With PBEsol, we obtain for TaMoC2 (P4/mmm, tetragonal) a Θ_D (elastic) of 639.2 K.

Calculations on SrCaO2 (R-3m, rhombohedral) with PBE yield a Θ_D (elastic) of 516.1 K.

Calculations on Na2ZnHfO4 (C2/m, monoclinic) with PBEsol yield a Θ_D (elastic) of 440.0 K.

With r2SCAN, we obtain for Ge3C (P-4m2) a Θ_D (elastic) of 473.7 K.